Calculated properties

- Rb-Au compound RbAu (Pm-3m), (110) face, film 11.9 angstroms in thickness: PW91 (remark: doubtful: it includes the strain energy of another functional's geometry) surface energy 0.15 J/m²
- lanthanum nickel tin silicide (LaNi2SnSi) (I4mm), (100) face, film 6.4 angstroms in thickness: PBEsol (remark: doubtful: it includes the strain energy of another functional's geometry) surface energy 1.56 J/m²
- L10 MnGa, (110) face, film 9.6 angstroms in thickness: CHGNet 0.3.0 (machine-learned potential) surface energy 0.76 J/m²
- iron nickel boride (FeNiB2) (Amm2), (010) face, film 8.4 angstroms in thickness: LDA surface energy 3.54 J/m²
- tantalum telluride (TaTe4) (P4/mcc), (110) face, film 9.2 angstroms in thickness: PBEsol surface energy 0.23 J/m²
- GaBNSb (R3m), (11-20) face, film 5.2 angstroms in thickness: PBEsol surface energy 0.62 J/m²
- Mn-Fe-Ni compound MnFeNi2 (I-4m2), (100) face, film 7.1 angstroms in thickness: LDA (remark: doubtful: it includes the strain energy of another functional's geometry) surface energy 2.98 J/m²
- indium gallium arsenide (In2GaAs3) (I-4m2), (100) face, film 8.3 angstroms in thickness: rev-vdW-DF2 (remark: doubtful: it includes the strain energy of another functional's geometry) surface energy 0.60 J/m²
- calcium nitride (Ca2N) (R-3m), (11-20) face, film 7.1 angstroms in thickness: r2SCAN surface energy 0.88 J/m²
- Ga2AlAsSb2 (P3m1), (11-20) surface, 6.4 Å film: SCAN (remark: doubtful: it includes the strain energy of another functional's geometry) surface energy 0.63 J/m²
- orthorhombic WP2, (010) face, film 22.4 angstroms in thickness: LDA (remark: doubtful: it includes the strain energy of another functional's geometry) surface energy 1.83 J/m²
- ZnPb (Pm-3m), (110) surface, 12.9 Å film: MACE-MPA-0 (machine-learned potential) surface energy 0.30 J/m²